First-principles data

Compound  Space group  Functional  Average bond length from Nb to its 15 closest atoms [Å]
Nb3Si2Ti  Fmm2  r2SCAN  3.018
GeNbRu3Si2Ta2  Amm2  r2SCAN  2.956